Computed values

formula; symmetry; case; method; remark; result
LaRu2Al2B; P4/mmm, tetragonal; r2SCAN structure; r²SCAN + Boltzmann transport with a constant mean free path; this method missed its lab check; "apparent carrier density from the size of the mean Hall coefficient at 295 K 0.987 ×10²² cm⁻³; Hall mobility at 295 K per nm of mean free path 2.63 cm²/(V s)"
Ba7Al13; P-3m1, trigonal; r2SCAN structure; r²SCAN+SOC + Boltzmann transport with a constant mean free path; "the same calculation in r2SCAN missed its lab check; so anisotropic that a polycrystal's value can lie far from the mean"; "apparent carrier density from the size of the mean Hall coefficient at 295 K 1.05 ×10²² cm⁻³; Hall mobility at 295 K per nm of mean free path 1.82 cm²/(V s)"
Nb2CAs MAX phase; -; r2SCAN structure; r²SCAN+SOC + Boltzmann transport with a constant mean free path; the same calculation in r2SCAN missed its lab check; "apparent carrier density from the size of the mean Hall coefficient at 295 K 6.82 ×10²² cm⁻³; Hall mobility at 295 K per nm of mean free path 0.714 cm²/(V s)"
TaOsTe4; Pmn21, orthorhombic; r2SCAN structure, axes a < b < c; r²SCAN + Boltzmann transport with a constant mean free path; "this method missed its lab check; without dispersion, so weakly bound layers or chains may lie too far apart; so anisotropic that a polycrystal's value can lie far from the mean"; "apparent carrier density from the size of the mean Hall coefficient at 295 K 0.303 ×10²² cm⁻³; Hall mobility at 295 K per nm of mean free path 3.13 cm²/(V s)"
LiPtIn2; Fm-3m, cubic; r2SCAN structure; r²SCAN + Boltzmann transport with a constant mean free path; this method missed its lab check; "apparent carrier density from the size of the mean Hall coefficient at 295 K 2.58 ×10²² cm⁻³; Hall mobility at 295 K per nm of mean free path 2.04 cm²/(V s)"
Y2Ni2Ga; Immm, orthorhombic; r2SCAN structure, axes a < b < c; r²SCAN+SOC + Boltzmann transport with a constant mean free path; "the same calculation in r2SCAN missed its lab check; so anisotropic that a polycrystal's value can lie far from the mean"; "apparent carrier density from the size of the mean Hall coefficient at 295 K 2.21 ×10²² cm⁻³; Hall mobility at 295 K per nm of mean free path 1.94 cm²/(V s)"
Nb3Au2; I4/mmm, tetragonal; r2SCAN structure; LAK + Boltzmann transport with a constant mean free path; the same calculation in r2SCAN missed its lab check; "apparent carrier density from the size of the mean Hall coefficient at 295 K 3.96 ×10²² cm⁻³; Hall mobility at 295 K per nm of mean free path 1.27 cm²/(V s)"
full-Heusler Ni2ZrSn; -; r2SCAN structure; PBEsol + Boltzmann transport with a constant mean free path; the same calculation in r2SCAN missed its lab check; "apparent carrier density from the size of the mean Hall coefficient at 295 K 1.96 ×10²² cm⁻³; Hall mobility at 295 K per nm of mean free path 2.36 cm²/(V s)"
LuHCl; R-3m, rhombohedral; r2SCAN structure; PBEsol + Boltzmann transport with a constant mean free path; "the same calculation in r2SCAN missed its lab check; without dispersion, so weakly bound layers or chains may lie too far apart; so anisotropic that a polycrystal's value can lie far from the mean; numerically unsure, as it hardly conducts in one direction"; apparent carrier density from the size of the mean Hall coefficient at 295 K 0.138 ×10²² cm⁻³
CaCu2Sn2; C2/m, monoclinic; r2SCAN structure, axes b < c < a; HSE06 + Boltzmann transport with a constant mean free path; the same calculation in r2SCAN missed its lab check; "apparent carrier density from the size of the mean Hall coefficient at 295 K 2.66 ×10²² cm⁻³; Hall mobility at 295 K per nm of mean free path 1.55 cm²/(V s)"
Pt3O4; Pm-3n, cubic; r2SCAN structure; r²SCAN+SOC + Boltzmann transport with a constant mean free path; the same calculation in r2SCAN missed its lab check; "apparent carrier density from the size of the mean Hall coefficient at 295 K 6.16 ×10²² cm⁻³; Hall mobility at 295 K per nm of mean free path 0.566 cm²/(V s)"
Ta3AlC2; P63/mmc, hexagonal; r2SCAN structure; PBEsol + Boltzmann transport with a constant mean free path; the same calculation in r2SCAN missed its lab check; "apparent carrier density from the size of the mean Hall coefficient at 295 K 0.379 ×10²² cm⁻³; Hall mobility at 295 K per nm of mean free path 2.28 cm²/(V s)"
B33 ZrNi; Cmcm, orthorhombic; r2SCAN structure, axes a < c < b; LAK + Boltzmann transport with a constant mean free path; "the same calculation in r2SCAN missed its lab check; the lattice has imaginary phonons at 295 K in one or more functionals"; "apparent carrier density from the size of the mean Hall coefficient at 295 K 9.65 ×10²² cm⁻³; Hall mobility at 295 K per nm of mean free path 0.402 cm²/(V s)"
YIr2Si2; I4/mmm, tetragonal; r2SCAN structure; r²SCAN+SOC + Boltzmann transport with a constant mean free path; the same calculation in r2SCAN missed its lab check; "apparent carrier density from the size of the mean Hall coefficient at 295 K 1.74 ×10²² cm⁻³; Hall mobility at 295 K per nm of mean free path 2.08 cm²/(V s)"
SrNi5P3; Cmcm, orthorhombic; r2SCAN structure, axes a < c < b; LAK + Boltzmann transport with a constant mean free path; the same calculation in r2SCAN missed its lab check; "apparent carrier density from the size of the mean Hall coefficient at 295 K 4.57 ×10²² cm⁻³; Hall mobility at 295 K per nm of mean free path 0.642 cm²/(V s)"
Y2Al; Pnma, orthorhombic; r2SCAN structure, axes b < a < c; r²SCAN + Boltzmann transport with a constant mean free path; "this method missed its lab check; the bands' parts of the mean Hall coefficient nearly cancel, so unequal scattering could change even its sign"; "apparent carrier density from the size of the mean Hall coefficient at 295 K 3.22 ×10²² cm⁻³; Hall mobility at 295 K per nm of mean free path 0.775 cm²/(V s)"